compound	symmetry	case	functional	remark	electron affinity χ [eV]
Ba1 Sn1 Zn1(11-20) surface	P63/mmc, no. 194	4.6 Å film	r²SCAN+SOC	-	2.58
K1 Sc1 Se2(11-20) surface	R3m, no. 160	5.9 Å film	r2SCAN	-	2.88
triclinic CuWO4	P-1	(110) surface, 3.4 Å film	r2SCAN	not the ground state	6.12
Ba2 F6 Mg1(1 0 0) surface	I4/mmm, no. 139	4.0 Å film	HSE06	-	1.21
Ba1 Ca1 Sn1(0 1 0) surface	Pnma, no. 62	7.9 Å film	HISS	-	2.89
H1 Li1 Te1(1 1 0) surface	Pmc21, no. 26	11.2 Å film	PBEsol	-	2.75
Al1 As4 B1 Ga2(11-20) surface	R3m, no. 160	9.6 Å film	sX-LDA	-	4.48
Ag2 K1 Sb1 Se4(1 0 0) surface	I-42m, no. 121	7.0 Å film	PBEsol	-	4.11
double perovskite Sr2YSbO6(0 1 0) surface	-	5.9 Å film	r2SCAN	-	2.26
CoC4N2H4Cl2	-	Si substituting for C (Si_C) in a sheet, 1 in 8	r2SCAN	doubtful: the run may have ended in a false, metastable or unconverged electronic or spin state	4.23
Bi3AsS3	P21/m	(010) surface, 4.1 Å film	r2SCAN	-	4.18
Mg5 O6 Zn1(1 1 0) surface	P-4m2, no. 115	4.0 Å film	r2SCAN	-	3.01
ordered Sn0.625Ge0.375O	Pmm2, no. 25	nanosheet, 2 layers	LDA	doubtful	4.00
Pb3Sn2Se2Te3	R3m	(11-20) surface, 8.8 Å film	r2SCAN	-	3.64
Br1 La1 O1	-	(101) slab, about 14 Å thick, with Y for the outermost La	r2SCAN	-	1.07
Al3 As2 Sb1(1 0 0) surface	Pmn21, no. 31	12.4 Å film	r2SCAN	-	4.15
Mg1 Se4 Si1 Tl2(1 0 0) surface	I-42m, no. 121	4.0 Å film	r2SCAN	-	4.69
In2 Sc3 Te6(1 1 0) surface	C2/m, no. 12	11.9 Å film	TM	-	4.54
Cl6 K1 Rb2 Rh1(10-10) surface	P-3m1, no. 164	12.1 Å film	sX-LDA	-	3.05
Bi2 Sr3(11-20) surface	P-3m1, no. 164	14.1 Å film	SCAN+rVV10	-	3.11
Cs2NiCl5	I4mm	(100) surface, 14.4 Å film	PBEsol	-	5.59
Dy1 I1 S1	Pmmn, no. 59	nanosheet, 1 layer	rVV10	not the ground state	6.20
ordered InAs0.2Sb0.8(1 0 0) surface	I-4, no. 82	10.2 Å film	WC	doubtful: the cells may differ in a second way, such as a distortion that only some of them made, so their differences needn't come from the stated change	3.86
Br4 Cl2 Mn1 Tl2(1 0 1) surface	I4/mmm, no. 139	22.8 Å film	r²SCAN+rVV10	-	6.10